DFT results

compound	system	method	remark	result
m-HfO2	defect pair of an interstitial H atom and a Ta-on-Hf substitution, charge +1, spin 1/2, about C1 symmetry, nucleus: O with 1 Ta at 2.09 Å and 3 Hf at 2.15 to 2.26 Å, 2.09 Å from the atom with the most spin	DD-PBE0 on HSE06 geometries	this charge is never the stable one	Fermi contact hyperfine coupling a_iso of ¹⁷O -0.44 MHz; uniaxial hyperfine constant b of the oxygen-17 nucleus (A∥ = a + 2b) -7.25 MHz; CQ(¹⁷O) -1.26 MHz; ∫(ρ↑ − ρ↓) dV over the atom's Voronoi cell 0.061 electrons
corundum (Al2O3)	defect pair of an Y-on-Al substitution and a Ge-on-Al substitution, charge 0, spin 1/2, about C3 symmetry, nucleus: O with 4 Al at 1.83 to 1.99 Å, 4.19 Å from the atom with the most spin, mean of 3 alike	HSE	this charge is never the stable one	Fermi contact hyperfine coupling a_iso of ¹⁷O -5.39 MHz; uniaxial hyperfine constant b of the oxygen-17 nucleus (A∥ = a + 2b) -0.75 MHz; CQ(¹⁷O) 2.19 MHz; asymmetry parameter of the electric-field-gradient (EFG) tensor 0.69; ∫(ρ↑ − ρ↓) dV over the atom's Voronoi cell 0.005 electrons; l = 0 projected spin population in the atom's PAW sphere 0.001 electrons